First-principles data

crystal & space group & case & theory & remark & result & lab value \\
\hline
Zn$_{3}$NiY$_{3}$Ge$_{2}$ & P$\bar{6}$2m, no. 189 & - & r2SCAN & - & elongation of the equilibrium crystal shape 1.14; Wulff shape flatness 1; surface area fraction of the dominant form on the equilibrium crystal shape 51 %; Wulff-shape surface energy Σγ_hkl A$_{hkl}$/ΣA_hkl 1.32 J m-2; formation energy ΔE$_{f}$ for a 5 nm crystallite -0.510 eV per atom; Wadell sphericity of the Wulff polyhedron 0.96 & - \\
TcSn$_{7}$Ga$_{16}$O$_{32}$ & Cm, no. 8 & - & r2SCAN & - & crystallographic density D$_{x}$ 5.10 g/cc; energy relative to competing phases 126 meV atom⁻¹; E$_{coh}$ 4.72 eV per atom & - \\
Pt$_{4}$YCaSi$_{4}$ & P4mm, no. 99 & (100) surface & the study of a molecule's splitting in DFT (r²SCAN, on a path from the gas that only a learned potential relaxed) & on the YPt2Si2 side of (100) & r2SCAN activation energy for H$_{2}$S dissociation from the gas phase 0.00 eV & - \\
TlY3O6 & R-3 & - & HSE06 & - & HSE06 conduction-band complexity factor 1; HSE06 electron effective mass along the lightest direction 0.49 m_0; effective mass m* of electrons along the axis of largest mass from the HSE06 hybrid functional 0.75 m_0; minimum same-k energy spacing from the lowest conduction band to the next near the conduction band minimum in HSE06 1.38 eV; assured N$_{v}$*K* for electrons (HSE06) 1; assured electron DOS mass m$_{de}$ calculated with the HSE06 hybrid functional 0.55 m_0 & - \\
Tl2BaO2 & R-3m & - & r²SCAN+rVV10 & - & magnetization M 0.00 μ_B/atom & - \\
CaTi2SnO6 & Pmn21 & - & PBEsol & - & K$_{0}$ 113 GPa & - \\
Rh$_{2}$B & R3m, no. 160 & treated as non-magnetic & r2SCAN & - & atomic volume 11.5 Å³ per atom & - \\
ReBe16Sn15As32 & P-4 & - & r²SCANh & the magnetic order is undecided & largest site-resolved magnetic moment 0.59 μB; spontaneous magnetization 0.01 T & - \\
InMg$_{2}$AgS$_{4}$ & I$\bar{4}$2m, no. 121 & - & r²SCAN+rVV10 & - & magnetization M 0.00 μ_B/atom & - \\
Mn$_{5}$Na$_{3}$Ge$_{6}$O$_{20}$ & P$\bar{1}$, no. 2 & - & r²SCAN+U & - & magnetization M 0.00 μ_B/atom & - \\
Ca3N2 & R-3c & - & r²SCAN+rVV10 & - & crystallographic density D$_{x}$ 2.74 g/cc; energy relative to competing phases 14 meV atom⁻¹; E$_{coh}$ 4.23 eV per atom & Ca3N2 (Ia-3): density 2.63 g/cm³ (given as specific gravity) \\
Cu$_{4}$Pd$_{3}$Mn & Pmm2, no. 25 & (100) surface & r2SCAN & - & surface energy 1.66 J m-2 & - \\
Mn$_{2}$Sb$_{3}$O$_{6}$Cl & P2/c, no. 13 & (010) surface & the study of adsorption in HSE06 (starting from r²SCAN's structures) & - & HSE06 adsorption energy of CO 0.00 eV & - \\
HfO2 & Pca21 & (210) surface & r2SCAN & - & surface energy 1.57 J m-2 & - \\
ZnNi$_{2}$Ba$_{4}$ & P$\bar{3}$m1, no. 164 & - & PBEsol & - & enthalpy of formation -0.09 eV per atom & - \\
Ni$_{4}$Ti$_{3}$Sb$_{4}$ & I$\bar{4}$2m, no. 121 & - & r2SCAN & - & atomic volume 18.2 Å³ per atom & - \\